Simulation summary

* Ti5Ga2C3 (space group R-3m): r2SCAN meta-GGA N_3d(E_F) of Ti in states/(eV·Ti atom) 0.48, N_4s(E_F) of Ga in states/(eV·Ga atom) 0.025, N_4p(E_F) of Ga in states/(eV·Ga atom) 0.14, N_2p(E_F) of C in states/(eV·C atom) 0.031
* C11H8FNO (space group P-1): r2SCAN+rVV10 N 2p PDOS per atom integrated over occupied states 3.5, normalized first moment of the occupied N 2p projected density of states about the VBM -6.07 eV, F 2p PDOS per atom integrated over occupied states 5.3, normalized first moment of the occupied F 2p projected density of states about the VBM -6.50 eV
* ZnNi2O4 (space group Cm): HSE06 hybrid DFT max. abs. magnetic moment per Ni atom (within atomic spheres) 1.69 μB, max. abs. magnetic moment per O atom (within atomic spheres) 0.16 μB
* ScRu3Ga2 (space group Cmmm): r2SCAN meta-GGA shortest Ru–Ga bond length 2.57 Å, shortest Sc–Ru bond length 2.65 Å
* C10H7BrN2O2 (space group P-1): r2SCAN+rVV10 11 component of the elastic stiffness tensor in Voigt notation 24.7 GPa, 12 component of the elastic stiffness tensor in Voigt notation 13.0 GPa, 13 component of the elastic stiffness tensor in Voigt notation 9.5 GPa, 22 component of the elastic stiffness tensor in Voigt notation 16.2 GPa, 23 component of the elastic stiffness tensor in Voigt notation 6.3 GPa, 33 component of the elastic stiffness tensor in Voigt notation 20.2 GPa
* Sr2Pt6SiAs (space group R-3m): r2SCAN meta-GGA ratio of absorption cross-section to particle volume for a small sphere suspended in water at wavelengths of 400 to 700 nm 18 μm²/μm³, ratio of absorption cross-section to particle volume for a small sphere suspended in water at wavelengths of 700 to 1350 nm 6.6 μm²/μm³
* LaPtZn2Si (space group Imm2): r2SCAN meta-GGA perceptual lightness L* 75, CIELAB a* 3, b* (CIELAB color) 5, C* 6
* Y4CuGa3 (space group P4/mmm): r2SCAN meta-GGA calculated electronic band gap 0.0 eV
* SrRhGa11 (space group C2/m): r2SCAN meta-GGA plasma frequency ω_p 5.04 eV, r.m.s. Fermi speed 7.59 ×10⁵ m/s, ρλ 16.0 ×10⁻¹⁶ Ω m², smallest intraband plasma frequency 4.17 eV, ħω_p (max) 5.92 eV, product of resistivity and electron mean free path along the most favourable axis 12.4 ×10⁻¹⁶ Ω m²
* SrRu2Zn2B (space group P4/mmm): r2SCAN meta-GGA interband imaginary permittivity ε″ at 0.5 eV 45, interband imaginary permittivity ε″ at 0.75 eV 47, interband imaginary permittivity ε″ at 1 eV 30, interband imaginary permittivity ε″ at 1.25 eV 15, interband imaginary permittivity ε″ at 1.5 eV 9.1, interband imaginary permittivity ε″ at 2 eV 8.0
* Ag8Sb5As3S16 (space group P1): r2SCAN with spin–orbit coupling spin splitting of the valence band 0.00 meV, CB spin splitting 8 meV
* C15H10N4 (space group P-1): r2SCAN+rVV10 11 component of the elastic stiffness tensor in Voigt notation 14.5 GPa, 12 component of the elastic stiffness tensor in Voigt notation 2.4 GPa, 13 component of the elastic stiffness tensor in Voigt notation 9.6 GPa, 22 component of the elastic stiffness tensor in Voigt notation 17.8 GPa, 23 component of the elastic stiffness tensor in Voigt notation 4.6 GPa, 33 component of the elastic stiffness tensor in Voigt notation 42.8 GPa
* SrRhCuSi2 (space group I-4m2): r2SCAN meta-GGA calculated electronic band gap 0.0 eV
* Y2HfGe2 (space group P4/mbm): r2SCAN meta-GGA net spin moment 0.1 Bohr magnetons per atom
* Y4AuPSe2 (space group P2/m): r2SCAN meta-GGA DOS at E_F 0.50 per eV per atom
* Ba6Te3SeI2 (space group C2/m): r2SCAN+rVV10 E_form -2.0 eV/atom
* Ti4Cr2Ga3C3 (space group C2/c): r2SCAN meta-GGA calculated electronic band gap 0.0 eV
* Yb2RuB6 (space group Pbam): r2SCAN meta-GGA V_zz(Ru) -3.48 ×10²¹ V/m², η_Q(Ru) 0.23, size of the Ru NMR quadrupolar coupling C_Q 38.7 MHz, maximum ruthenium nuclear quadrupole resonance (NQR) frequency 11.5 MHz
* FeRh2Ir (space group I4/mmm): r2SCAN meta-GGA Bader partial charge averaged over Fe sites 0.79 e, Bader partial charge averaged over Rh sites -0.18 e, Bader partial charge averaged over Ir sites -0.42 e
* Sr2GaGeAs (space group P2_1/m): r2SCAN+rVV10 perceptual lightness L* 68, CIELAB a* -2, b* (CIELAB color) -1, C* 2
* CaCF (space group C2/m): r2SCAN meta-GGA m_h* along a 1.8 m₀, m*_h,b 2.0 m₀
* Ti2PdCu2Zn2 (space group R-3m): r2SCAN meta-GGA Ti 3d PDOS per atom integrated over occupied states 3.1, E_F-referenced center of mass of the occupied Ti 3d partial DOS -1.71 eV, Pd 4d PDOS per atom integrated over occupied states 9.4, E_F-referenced center of mass of the occupied Pd 4d partial DOS -3.34 eV, Cu 3d PDOS per atom integrated over occupied states 9.7, E_F-referenced center of mass of the occupied Cu 3d partial DOS -3.33 eV
* Y5AgZn2 (space group I4/mcm): r2SCAN meta-GGA E_form -0.2 eV/atom
* Tl2Ti(IO3)6 (space group R-3): r2SCAN meta-GGA bandgap pressure coefficient α_P -103 meV/GPa, calculated V(dE_g/dV) 3.03 eV, calculated volume deformation potential of the minimum direct band gap 3.03 eV, bulk modulus 29.5 GPa
* LaN2 (space group C2/c): r2SCAN meta-GGA perceptual lightness L* 65, CIELAB a* 12, b* (CIELAB color) 17, C* 21
* Fe3Cr2Sn(PO4)6 (space group P1), 119Sn Mössbauer spectrum: r2SCAN meta-GGA chemical isomer shift of tin relative to SnO2 or CaSnO3 -0.23 mm/s, QS(Sn) -0.33 mm/s, V_zz(Sn) 3.85 ×10²¹ V/m², η_Q(Sn) 0.48
* Ta4C2SbAs (space group P-6m2): r2SCAN meta-GGA density of states at the Fermi energy including spin-orbit interaction 0.40 per eV per atom
* BaScZn4 (space group P6/mmm): r2SCAN meta-GGA Bader partial charge averaged over Ba sites 1.22 e, Bader partial charge averaged over Sc sites 1.51 e, Bader partial charge averaged over Zn sites -0.68 e
* Na2SmBiS4 (space group P2/m): r2SCAN shifted to the HSE06 gap (remark: 4f levels left out) optical absorption edge at 1 μm⁻¹ (direct transitions only) 3.02 eV, calculated E_onset − E_g 0.36 eV, optical absorption edge at 10 μm⁻¹ (direct transitions only) 3.62 eV, direct absorption coefficient at 589 nm 0.00 per μm, limiting efficiency of a 0.5-micrometre-thick solar cell based on the direct absorption spectrum 4.1 %
* CoH10As4O16 (space group P-1): r2SCAN+U+rVV10 shifted to the HSE06 gap n_∞ 1.66, high-frequency dielectric constant 2.76, refractive index n (λ = 589 nm) 1.68, birefringence Δn at long wavelengths 0.072, birefringence at 589 nm 0.074, reciprocal dispersive power 51
* Ir2AgZn9 (space group P4/mmm): r2SCAN meta-GGA ρ × λ (worst axis) 22.1 ×10⁻¹⁶ Ω m²
* Cu2Mn3V(PO4)6 (space group P1): HSE06 hybrid DFT calculated electronic band gap 2.4 eV